1. tungsten (Im-3m), W vacancy at the 1/2⟨111⟩ edge dislocation, b = 1/2⟨111⟩, line direction ⟨112⟩, slip plane (110), defect spacing of 7.7 Å along the line: GGA-PBEsol distance of the lowest-energy site from the dislocation core centre 0.7 angstrom
2. diniobium nitride (P-31m), dissolved K, chemical potentials bounded by the elemental phases or spontaneous vacancy formation, competing compounds not considered: r²SCAN (remark: this method missed its lab check) equilibrium E_a for Nb-vacancy-assisted diffusion from the ground-state site, Nb-rich 5.88 eV, activation energy for Nb-vacancy-mediated diffusion at equilibrium under N-rich conditions, referenced to the most stable site 4.31 eV
3. elementary step CH2CHCHC* + * → CHCHCHC* + H* on Pt(111): r2SCAN+rVV10//rev-vdW-DF2 (remark: the same calculation in rev-vdW-DF2 missed its lab check) transition-state energy relative to the adsorbed reactant 1.07 eV
4. (111) MgO/BeO superlattice in the rock-salt structure, alternating 4 and 2 cation layers, stress-free, space group P21/m: DD-PBE0 on r2SCAN+rVV10 geometries (remark: not checked against measurements) computed energy gap 8.42 eV
5. amorphous In-Zn oxide (In:Zn = 1:2), O atom (bonded to 2 In and 2 Zn; 2.68 Å from the defect) at an O vacancy holding one H (charge +1; as H on metal; the missing O was bonded to 2 In and 2 Zn; nearest metals Zn at 1.9 Å, In at 2.3 Å, Zn at 2.6 Å, In at 2.7 Å and Zn at 3.1 Å): r²SCAN (remark: not checked against measurements; a learned potential made the glass; without the cell's charged background, about 0.2 eV higher per unit of positive charge; with the core hole its sign may differ) initial-state contribution to the O 1s binding energy shift from the average over O atoms in the defect-free film 0.62 eV, O 1s binding energy shift in the initial-state approximation, relative to the same atom without the defect 0.30 eV
6. slab model of the cubic HfO2 (100) surface (Fm-3m, free-standing, 6 cation layers), after adsorption of 2 H2O per 25 Å² on each of the two surfaces: r2SCAN+rVV10 (remark: not checked against measurements; the lowest empty level may be a vacuum state; the film left that phase as it relaxed, and what it became depends on the search; sensitive to the arrangement of H; the k-mesh can miss a band edge) EA (higher-vacuum-level surface) 1.69 eV, lower-vacuum-level-side electron affinity 0.46 eV, computed energy gap (counting any surface states) 4.92 eV
7. CH-covered Al/Cu-terminated η2-CuAl(001) surface (axes b < c < a), 1.23 nm² surface supercell: rev-vdW-DF2 (remark: the surface itself rearranges) work function Φ at 11.4 nm⁻² 3.83 eV, average Bader charge per adsorbate at a coverage of 11.4 nm⁻² -1.64 e
8. alpha-aluminum oxide (R-3c), Ga_Al-Ge_Al pair, charge 0, spin 1/2, about C3 symmetry, nucleus: Ga with 6 O at 1.90 to 2.05 Å, part of the defect, 2.79 Å from the atom with the most spin: HSE (remark: this charge is never the stable one; the isotropic part lacks core polarization) ⁶⁹Ga A-tensor eigenvalue of least magnitude -8.17 MHz, intermediate-magnitude principal value of the ⁶⁹Ga hyperfine tensor -9.76 MHz, gallium-69 hyperfine parameter along the principal axis of strongest coupling -9.76 MHz
9. gaseous InClI, name: chloroiodoindium: binary-encounter-Bethe (BEB) theory on G0W0 levels//ωB97X-D3(BJ) (remark: not checked against measurements) k_ion (Maxwellian electrons, k_BT = 2 eV) 6.5e-16 m³/s, k_ion (Maxwellian electrons, k_BT = 3 eV) 4.6e-15 m³/s, k_ion (Maxwellian electrons, k_BT = 5 eV) 2.6e-14 m³/s, k_ion (Maxwellian electrons, k_BT = 10 eV) 1.1e-13 m³/s
10. the reaction CH2C(O)CHC(O)O* → CH2C(O)CHCO* + O* on Rh(100): r2SCAN+rVV10//rev-vdW-DF2 (remark: the same calculation in rev-vdW-DF2 missed its lab check) transition-state energy relative to the adsorbed reactant 1.35 eV
11. the intermediate in the aqueous cleavage of the Zr-O bond of Zr(OH)3-OZr(OH)3 (a cluster model of ZrO2) by F⁻, 6 further explicit waters, etchant at 1 mol/L, a path on which the metal first binds the new group; at this point: with the bond whole and a new group other than water on the metal: ωB97M-V/SMD//B3LYP-D4 Zr-O Wiberg bond order (bond to the leaving group) 0.48, q_IAO(central Zr) 1.76 e, leaving-oxygen IAO charge -0.83 e, Zr-F Wiberg bond order (new bond) 0.63
12. Al0.25Ga0.75N coherently grown on (0001)-oriented GaN, Ga atom (bonded to 3 N at 1.95 to 2.00 Å; 1.9 Å from the defect's centre; 6.1 Å into the GaN from the interface at the Ga face (0001) of GaN) at an N vacancy (charge 0; spin moment 1 μB; 6.2 Å into the GaN from the interface at the N face (000-1) of GaN) in a stack: PBEsol ΔSCF on HSE06 geometries (remark: atoms' shifts narrowly missed their lab check; one small model of the interface; the alloy is an ordered stand-in) initial-state component of the Ga 2p binding-energy shift, referenced to the average peak position inside the pristine GaN 0.36 eV, contribution of final-state effects to the gallium 2p XPS peak shift from the mean position inside the GaN without the defect -0.58 eV